Calculated properties

r2SCAN+rVV10 run on Pb2HgO2I2 (#12) (remark: doubtful) finished: ⟨d⟩ from the Hg site to its 2 NNs = 2.071 Å